DFT (PBEsol) predicts that the (110) surface of rock-salt SnSe (Fm-3m) (8.4 Å film) has a mean distance to the nearest neighbour of 2.773 Å, a distance between the film's outermost nuclei of 6.237 Å and a shortest distance between two atoms of 2.772 Å.
DFT (PBEsol) predicts that the (11-20) surface of TiSi3C4 (P3m1) (7.8 Å film) has an electron affinity of 4.16 eV.
DFT (PBEsol) gives C40 NbSi₂ (P6₂22) a density of states within about 0.4 eV of the Fermi level of 0.331 states/eV per atom.
r2SCAN meta-GGA predicts that the point defect V_{C} (q = 0) (site 2 of 3) in SnSi₄C₃Ge₂ (P3m1) (supercell size: 30 atoms, reference: pure elements) has a defect formation energy of 0.25 eV.
DFT-LDA predicts that the FeB-type MnB(001) surface (6.2-Å-thick slab) has a work function of 4.86 eV.
SevenNet-l3i5 (machine-learned potential) gives the point defect Cl_{F} in fluorite CaF₂ (on 1 of 16 sublattice sites) a substitution energy of 3.56 eV.
r2SCAN meta-GGA predicts that the point defect Nᵢ (q = 0) in WN (P6₃/mmc) (32-atom host supercell, N-rich regime) (remark: doubtful: it includes the strain energy of another functional's geometry) has a defect formation energy of 5.64 eV.
DFT (PBEsol) gives the MgZn₂Te₃(100) surface (Imm2) (10.9-Å-thick slab) an ionization energy of 5.37 eV.
HSE06 hybrid DFT gives the trigonal Te(0001) surface (11.9-Å-thick slab) a calculated band gap of 0.45 eV. In the lab, bulk Te (hexagonal, P3121) shows a band gap of 0.33 eV.
r²SCAN+D4 gives the SrSi₂(001) surface (P4₃32) (9.7-Å-thick slab) a surface energy of 1.02 J/m2.
HSE06@PBE predicts that the A-type Y₂O₃(112̄0) surface (3.6-Å-thick slab) has a calculated band gap of 4.25 eV. As measured, bulk Y2O3 (cubic, Ia-3) has a band gap of 5.6 eV.
AM05 gives the LiBi(110) surface (P4/mmm) (9.4-Å-thick slab) a work function of 3.49 eV.
DFT (PBE) gives the t-ZrO₂(100) surface (7.2-Å-thick slab) (remark: doubtful: it includes the strain energy of another functional's geometry) a surface energy of 1.19 J/m2. Measurements on ZrO2 (tetragonal, P42/nmc) find a mean surface energy of 0.9 J/m² (powder, nanostructure, surface enthalpy, nanocrystalline, area from XRD crystallite size, oxide melt solution calorimetry).
r2SCAN meta-GGA predicts that CdMgS₂ (P3m1) has a calculated widest gap near the Fermi level of 2.414 eV and a calculated gap between filled and empty levels of 2.414 eV.
DFT (PBEsol) predicts that HfTa₇C₅ (R3m) has an energy of formation of -0.66 eV/atom.
DFT (PBE) predicts that the point defect V_{Y} (q = 0) (site 1 of 2) in Y₂ScInN₄ (R3m) (periodic cell with 32 atoms) has a calculated widest gap near the Fermi level of 1.167 eV and a calculated gap between filled and empty levels of 0.000 eV.
PBE+D3(BJ) predicts that a two-dimensional (2D) nanosheet of 2H-SnS₂ (P3̄m1) (thickness of 2 layers) has an ionization energy of 6.74 eV. Measurements on SnS2 (P-3m1) find an ionisation energy of 6.44 eV (single crystal, 300 K, slight surface contamination, possible band bending, XPS).
DFT (PBEsol) predicts that the (110) surface of Fe2CoPd (P4/mmm) (7.6 Å film) has a mean distance to the nearest neighbour of 2.424 Å, a distance between the film's outermost nuclei of 5.790 Å and a shortest distance between two atoms of 2.342 Å.
MACE-MPA-0 (machine-learned potential) gives BaAg₂Ga (R3̄m) an energy of formation of -0.26 eV/atom.
DFT-LDA predicts that the beta-CoAl(110) surface (6.0-Å-thick slab) has a work function of 4.87 eV.
r2SCAN meta-GGA predicts that the point defect S_{Br} in NaCl-type RbBr (with 25% sulfur) has a net spin moment of the cell of 1 μB and a largest spin moment on one atom of 0.545 μB.
PET-OMAD-S (machine-learned potential) predicts that LiAg₂ (P3̄m1) has an energy of formation of -0.10 eV/atom.
DFT-LDA predicts that the CrMnTe₂(112̄0) surface (P3̄m1) (8.4-Å-thick slab) has a density of states within about 0.2 eV of the Fermi level of 0.581 states/eV per atom, a spin polarisation near the Fermi level of -6.53 % and a largest spin moment on one atom of 4.389 μB.
DFT (PBEsol) gives MoFeGa (I4mm) (remark: doubtful) a lattice constant a of 2.822 Å, a lattice constant c of 9.679 Å, a density of 9.541 g/cm³, a mean distance to the nearest neighbour of 2.483 Å and a shortest distance between two atoms of 2.459 Å.